At the PET-OMat-S+D3(BJ) (machine-learned potential) level, orthorhombic perovskite SZO (Pnma) (+1.5% uniaxial strain along [010]) shows a total energy per atom referenced to zero strain of 2.191 meV/atom and a uniaxial stress (tension positive) of 3.314 GPa.
According to PET-OMat-S (machine-learned potential), Co3NiGeSi3 (R3) (-2% biaxial strain in the (0001) plane) has a total energy per atom referenced to zero strain of 10.28 meV/atom and a half-trace of the in-plane stress tensor (compression negative) of -7.505 GPa.
According to AM05, AgLi3H8N4 (I-4) (+1.5% biaxial strain in the (001) plane) has a total energy per atom referenced to zero strain of 0.535 meV/atom and a half-trace of the in-plane stress tensor (compression negative) of 0.620 GPa.
According to rigid-ion Morse (force field), MgZn2O3 (I-4m2) (+1% biaxial strain in the (100) plane, other dimensions held) has a total energy per atom referenced to zero strain of 2.275 meV/atom and a half-trace of the in-plane stress tensor (compression negative) of 3.021 GPa.